First-principles data

With DFT-r2SCAN, we obtain for Y2ScRh3 [P4/mmm, no. 123] a lattice constant a of 3.343 Å, a lattice constant c of 10.11 Å, a density of 7.812 g/cm³, a mean distance to the nearest neighbour of 2.876 Å and a shortest distance between two atoms of 2.819 Å.
With HSE12, we obtain for Sr4RhAg2 (110) [C2/m, no. 12] (8.8 Å film) a work function of 2.38 eV.
With HSE12, we obtain for As_Sb in Ti2SbS [R3m, no. 160] (1 in 16) a density of states within about 0.4 eV of the Fermi level of 0.447 states/eV per atom.
Calculations on Al2SiO5 [Cmcm, no. 63] with DFT-PBEsol yield a hole mass (harmonic mean over directions) of 2.231 m_e.